Calculated properties

[DFT-PBEsol] SrYSb in I4/mmm, (001) surface, 8.6 Å film: E_surf = 0.4 J/m2